crystal; symmetry; case; theory; PAW-sphere p spin population of the atom [electrons]
α-Al₂O₃; -; calcium on the aluminum site next to silicon on the aluminum site (Ca_Al–Si_Al), charge +2, spin 1, about C1 symmetry, nucleus: O with 3 Al at 1.86 to 1.93 Å and 1 Ca at 2.14 Å, 2.15 Å from the atom with the most spin; HSE06; 0.327
β-Ga2O3; C2/m; Be on Ga's site next to interstitial Li, charge +1, spin 1/2, on the Ga site with 4 O at a mean 1.84 Å, about Cs symmetry, nucleus: O with 1 Li at 1.97 Å and 2 Ga at 2.07 to 2.08 Å, with the most spin; HSE06; 0.681
monoclinic HfO₂; -; carbon on the oxygen site next to calcium on the hafnium site (C_O–Ca_Hf), charge -1, spin 1/2, on the O site with 3 Hf at a mean 2.08 Å, about C1 symmetry, nucleus: O with 1 C at 1.47 Å and 3 Hf at 2.19 to 2.23 Å, 1.47 Å from the atom with the most spin; HSE06; 0.041
rock-salt MgO; -; boron on the magnesium site next to sodium on the magnesium site (B_Mg–Na_Mg), charge +1, spin 1/2, about C1 symmetry, nucleus: O with 6 Mg at 2.10 to 2.17 Å, 2.68 Å from the atom with the most spin; HSE06; 0.117
wurtzite AlN; P63mc; Sc on Al's site next to a vacancy of Al, charge 0, spin 3/2, about Cs symmetry, nucleus: N with 2 Al at 1.83 Å and 1 Sc at 2.00 Å, 3.23 Å from the atom with the most spin; HSE06; 0.286
monoclinic ZrO₂; P2₁/c, no. 14; carbon on the oxygen site next to silicon on the zirconium site (C_O–Si_Zr), charge +3, spin 1/2, on the O site with 3 Zr at a mean 2.09 Å, about C1 symmetry, nucleus: O with 1 C at 1.37 Å and 2 Zr at 2.14 to 2.21 Å, 1.37 Å from the atom with the most spin; HSE06; 0.046